Simulation summary

Si₀.₄₉Ta₀.₃₃Mg₀.₁₃Ti₀.₀₅O₂.₀₄ glass
functional: DFT-HSE06
remark: a learned potential made the glass
computed band gap (tail states included): 4.713 eV

silicon scandium oxynitride glass (Si₀.₇₂Sc₀.₂₈O₁.₁₇₅N₀.₄₅₇)
functional: DFT-HSE06
remark: a learned potential made the glass
computed band gap (tail states included): 4.305 eV

Si₀.₆₆Y₀.₂₆Al₀.₀₈O₁.₈₃ glass
functional: DFT-HSE06
remark: a learned potential made the glass
computed band gap (tail states included): 6.007 eV

Si₀.₈₅Sc₀.₁₅Ox glass
functional: DFT-HSE06
remark: a learned potential made the glass
computed band gap (tail states included): 5.877 eV

Si₀.₆₁Y₀.₂₆Al₀.₁₃O₁.₈ glass
functional: DFT-r2SCAN
remark: a learned potential made the glass
computed band gap (tail states included): 4.853 eV

amorphous Al41Mg37Si22 oxide
functional: DFT-HSE06
remark: a learned potential made the glass
computed band gap (tail states included): 5.171 eV

Al₀.₂₉Si₀.₂₈Y₀.₂₆Ta₀.₁₇O₁.₈₁ glass
functional: DFT-HSE06
remark: a learned potential made the glass
computed band gap (tail states included): 5.227 eV

silicon yttrium aluminum oxynitride glass (Si₀.₃₉Y₀.₃₄Al₀.₂₇O₀.₈₆₅N₀.₅₅₃)
functional: DFT-HSE06
remark: a learned potential made the glass
computed band gap (tail states included): 4.233 eV

silicon magnesium oxynitride glass (Si₀.₈₅Mg₀.₁₅O₁.₂₅₅N₀.₃₉₆)
functional: DFT-HSE06
remark: a learned potential made the glass
computed band gap (tail states included): 4.612 eV

Si₀.₆₈Al₀.₂₂Sc₀.₁O₁.₈₄ glass
functional: DFT-HSE06
remark: a learned potential made the glass
computed band gap (tail states included): 5.595 eV

amorphous Sr60Si35Al5 oxynitride with 16% N
functional: DFT-r2SCAN
remark: a learned potential made the glass
computed band gap (tail states included): 2.841 eV

silicon tantalum aluminum oxynitride glass (Si₀.₆₉Ta₀.₂₂Al₀.₀₉O₁.₅₂₈N₀.₃₅₈)
functional: DFT-HSE06
remark: a learned potential made the glass
computed band gap (tail states included): 3.664 eV

silicon tantalum aluminum oxynitride glass (Si₀.₅₉Ta₀.₂₈Al₀.₁₃O₁.₄₀₈N₀.₄₄₅)
functional: DFT-HSE06
remark: a learned potential made the glass
computed band gap (tail states included): 3.578 eV

amorphous Si69Y31 oxynitride with 30% N
functional: DFT-r2SCAN
remark: a learned potential made the glass
computed band gap (tail states included): 3.806 eV

Si₀.₇₂Sc₀.₂₈O₁.₈₆ glass
functional: DFT-r2SCAN
remark: a learned potential made the glass
computed band gap (tail states included): 4.203 eV

amorphous Si69Al25Sc6 oxynitride with 37% N
functional: DFT-HSE06
remark: a learned potential made the glass
computed band gap (tail states included): 4.190 eV